Simulation summary

At the r²SCANh level, Ga12CdP12S (No. 146) shows a heat of formation of -0.54 eV per atom.
According to DFT (r2SCAN), the (112) surface of Ba2LaAgTi4O12 (I4/mmm) has a surface energy σ of 0.95 J/m^2.
At the r²SCANh level, SnGa2ZnP4 (No. 82) (remark: without LO-TO splitting) shows a highest-frequency Γ mode without LO–TO splitting of 385 cm⁻¹.
At the r²SCAN+rVV10 level, the (100) surface of ZnAl6Si2 (C2/m) shows a surface energy σ of 1.04 J/m^2.
According to r²SCAN+rVV10, Po5Te4I (No. 12) has a heat of formation of -0.02 eV per atom.
According to DD-RSH-CAM with spin-orbit coupling, ordered Ge0.125Si0.875C (No. 25) has a theoretical energy gap of 2.31 eV.
According to r²SCAN+rVV10, the (110) ZrCs2O3 surface (No. 63) has an ionization potential (IP) of 3.35 eV.
At the perturbation theory (r²SCAN) level, ordered SnSe0.5S0.5 (No. 26) (temperature: 900, bands: hse06, carriers: electrons, doping: 19) shows a high-frequency dielectric constant ε∞ used in the AMSET calculation of 13.9.
At the DFT-PBEsol level, Ga4Ag8La (No. 140) shows a mass density of 8.84 g/cm3, an energy above the convex hull of competing phases of 63 meV per atom and an electronic DOS g(EF) of 0.43 per eV per atom.
At the DFT (r2SCAN) level, NiNb2 (No. 69) shows an absolute ratio of negative- to positive-Grüneisen mode contributions to thermal expansion at 300 K, calculated with r²SCAN of 0.00 %, a direction-averaged CLTE at 300 K (full QHA with r2SCAN) of 8.9 ×10⁻⁶ K⁻¹ and a thermal mismatch stress per kelvin on silicon (r2SCAN thermal expansion) of 1.57 MPa/K.
According to perturbation theory (r²SCAN), MgAg2GeTe4 (No. 7) has a high-frequency dielectric constant ε∞ used in the AMSET calculation of 9.0.
At the r²SCAN+rVV10 level, GaSb (No. 57) shows a ratio of the second-largest to the largest principal plasma energy of 0.57, a planar-surface αs of 39 %, a luminous transmittance in daylight (10 nm film) of 12 %, a −ε′/ε″ (633 nm) of 0.00, a R at 633 nm of 61 % and a difference in reflectivity between polarization directions at a wavelength of 633 nm of 16 points.
According to Boltzmann transport with scattering in proportion to the density of states (r²SCAN's bands fitted to HSE06's, with spin-orbit coupling), ordered HfTe0.75Se1.25 (No. 6) has a thermoelectric power for 10²⁰ electrons/cm³ at 300 K assuming a relaxation time inversely proportional to the density of states of -54 μV/K and a S (p = 10²⁰ cm⁻³, T = 300 K, τ⁻¹ ∝ DOS) of 49 μV/K.
According to r²SCAN, from the optical spectrum, Dy2PS (No. 166) has an intraband plasma frequency of 5.34 eV.
According to DFT (r2SCAN), Sr5Ca4MgTe10 (P-1) has a shear modulus of 24 GPa and an E-modulus of 59 GPa.
According to r²SCAN+rVV10, GaGe4As (No. 156) has a total magnetic moment per atom of 0.00 μB per atom.
According to HSE06 with spin-orbit coupling where it matters, at 300 K, Ga2S3 (No. 166) has a HSE06 density-of-states hole mass mdh of 4.32 mₑ and a m*_DOS,e (HSE06) of 0.59 mₑ.
At the r²SCAN+rVV10 level, SbAs (Pnma) shows a shear modulus of 19 GPa and an E-modulus of 47 GPa.
According to DFT (r2SCAN), NbLaO4 (No. 14) has a heat of formation of -3.40 eV per atom.
According to DFT (r2SCAN), LaAlTeO6 (P-6c2) (temperature: 300) has a lattice thermal conductivity along the most conductive direction at 300 K (BTE, r2SCAN) of 11.71 W/mK, an isotope-pure κph at T = 300 K, averaged over directions (BTE, r2SCAN) of 11.67 W/mK, a r2SCAN BTE 4ph share of heat-carrying phonon scattering at T = 300 K of 2.9 %, a phonon MFP at 50% of cumulative κL at 300 K from the Boltzmann transport equation with r2SCAN of 50.0 nm, a phononic thermal conductivity κph parallel to the crystallographic a axis at 300 K from the BTE at the r2SCAN level of 11.71 W/mK and a lattice thermal cond. κ_latt ∥ b (T = 300 K, r2SCAN, Boltzmann eq.) of 11.71 W/mK.
At the DFT-PBEsol level, the (112) MoAl5GaBa4O16 surface (No. 119) shows a surface energy σ of 1.01 J/m^2.
According to MPB, on r²SCAN with the gap of HSE06, Sn4TiHf3O12 (No. 148) has a minimum waveguide pitch (two guides, λ = 532 nm) of 777 nm.
According to DFT (r2SCAN), CrCs2Te2 (No. 72) has a mean atomic volume of 44.3 Å³ per atom.
At the DFT (r2SCAN) level, Sm3Ni6Sb5 (P-6) (remark: 4f moments left out) shows a total magnetic moment per atom of 0.00 μB per atom.